Computed values

Task: estimate the PBEsol on rescaled r²SCAN geometries result for the Cl-N pair (Cl off-centre on a vacant Ru site and interstitial N) in Ru (P63/mmc) (96-site supercell) (remark: not checked against measurements; may include binding to the vacancy beside Cl; the interaction reaches far, so further shells and periodic images may matter; only an order of magnitude, with no vibrational entropy).
Answer: log10 of the equilibrium pairing constant (the pairs' concentration over the product of the lone atoms', all per host atom, in dilute solution at 100 °C) 14.5 and log10 of the equilibrium pairing constant (the pairs' concentration over the product of the lone atoms', all per host atom, in dilute solution at 400 °C) 8.3

Q: What does r²SCAN give for the As-O pair (As on Si's site and O off-centre on a vacant Ni site) in NiSi (Pnma) (MnP type structure, 96-site supercell) (remark: not checked against measurements; may include binding to the vacancy beside O; only an order of magnitude, with no vibrational entropy)?
A: The log10 of the equilibrium pairing constant (the pairs' concentration over the product of the lone atoms', all per host atom, in dilute solution at 100 °C) is 7.5 and the log10 of the equilibrium pairing constant (the pairs' concentration over the product of the lone atoms', all per host atom, in dilute solution at 400 °C) is 4.3.